Calculated properties

Compound; Space group; Case; Method; Remark; Result
Al8SbAs7; F-43m; Bi on As's site, an ordered alloy, on the 4b site with 4 Al neighbours at a mean 2.48 Å, with the pure elements as reservoirs; HSE06; not checked against measurements; "defect formation energy at mid-gap 1.46 eV; most stable charge state with the Fermi level at midgap 0.00 e; formation energy in the 0 charge state with the Fermi level at the valence band maximum 1.46 eV"
interstitial oxygen near the interface between amorphous SiO2 and amorphous InGaZnO4 in model 2; -; 5.2 Å deep in the amorphous InGaZnO4 measured from interface #2, number of bonds: 1 to O for charge +2 e, 1 to Si and 2 to Zn for charge -2 e; HSE06; "one site in one model; a metastable level; its depth differs with its charge; this method missed its lab check; includes rebonding"; "Franck–Condon (vertical) transition level from charge -1 to -2, above Ev of a-InGaZnO4 3.54 eV; lattice relaxation energy following the vertical -1 → -2 transition 2.11 eV; mass-weighted distortion ΔQ (-1/-2) 16.2 amu^½ Å"
O interstitial near the o-Hf0.5Zr0.5O2(100)/a-Al2O3 interface; -; 0.6 Å into the orthorhombic Hf0.5Zr0.5O2 from interface 1, bonded to 1 Al + 1 Hf + 1 O + 1 Zr at charge +2, bonded to 1 Al + 1 Hf + 1 Zr at charge -2; HSE06; "one site in one model; the defect moves or rebonds away from this site; this method missed its lab check; includes rebonding"; mass-weighted distortion ΔQ (0/-2) 19.9 amu^½ Å
amorphous In-Ga-Zn-O (In:Ga:Zn = 2:1:3); -; "O atom (bonded to 1 In, 1 Ga and 2 Zn; 2.86 Å from the defect) at an O vacancy holding two H (charge +2; as one H on metal and a hydroxyl; the missing O was bonded to 3 In and 1 Zn; nearest metals In at 2.0 Å, Zn at 2.3 Å, In at 2.4 Å, In at 2.8 Å and Zn at 2.8 Å)"; r2SCAN; "not checked against measurements; a learned potential made the glass; without the cell's charged background, about 0.2 eV higher per unit of positive charge; with the core hole its sign may differ"; "O 1s XPS binding energy shift (initial-state approximation) referenced to the mean of all O sites in the defect-free film 1.10 eV; defect-induced initial-state shift in the O 1s binding energy of the same atom 0.38 eV"